Im-3m Fe(110) on F-43m TiNiSn(110) by r2SCAN+rVV10 (remark: this method failed a lab check: work of separation) -> separation work 4.23 J m-2
Pa-3 SrN2O6(110) on Fm-3m Li3Sb(110) by r2SCAN+rVV10 -> separation work 0.58 J m-2, smallest cross-interface atomic separation 2.00 Å, interface dipole barrier -0.44 eV
TiC(100) grown on BaI2(100) by r2SCAN+rVV10 (remark: this method failed a lab check: work of separation) -> separation work 0.29 J m-2
bilayer AcTe2Se by r2SCAN+rVV10 (remark: this method failed a lab check: work of separation) -> interfacial work of separation 0.353 J m-2
I4/mcm CuAl2(101) on P21/c La2SiO5(10-1) by r2SCAN+rVV10 (remark: this method failed a lab check: work of separation) -> separation work 1.16 J m-2
Fm-3m Rh(111) on F-43m ZnSe(111)A by r2SCAN+rVV10 (remark: this method failed a lab check: work of separation) -> separation work 1.77 J m-2
P6/mmm BaAg5(0001) on Cmcm Zr3AlN(001) by r2SCAN+rVV10 -> separation work 2.40 J m-2, smallest cross-interface atomic separation 2.50 Å, contact potential difference Φ(BaAg5) − Φ(Zr3AlN) 0.25 eV
LaCuOSe(102) grown on PdS2(001) by r2SCAN+rVV10 -> separation work 0.63 J m-2, smallest cross-interface atomic separation 2.42 Å, interface dipole barrier -0.78 eV
Fm-3m Mg2Sn(110) on Imma MgB7(010) by r2SCAN+rVV10 -> separation work 2.01 J m-2, smallest cross-interface atomic separation 2.25 Å, interface dipole barrier 0.70 eV
CoAl(110)/Sr-ended SrHfO3(010) (orthorhombic perovskite type) by r2SCAN+rVV10 (remark: this method failed a lab check: a work of adhesion's change between two substrates) -> ideal work of separation (W_sep) 0.98 J m-2, Wad (capped at 2γ_metal) 0.98 J m-2, contact angle θ 129 degrees
Ni(111)/BaO-ended BaSnO3(001) (cubic perovskite type) by r2SCAN+rVV10 (remark: this method failed a lab check: a work of adhesion's change between two substrates) -> ideal work of separation (W_sep) 0.89 J m-2, Wad (capped at 2γ_metal) 0.89 J m-2, contact angle θ 130 degrees
P63/m Nb3Se4(10-10) on Pm-3m Sr3SnO(100) by r2SCAN+rVV10 -> separation work 1.50 J m-2, smallest cross-interface atomic separation 2.96 Å, contact potential difference Φ(Nb3Se4) − Φ(Sr3SnO) 2.04 eV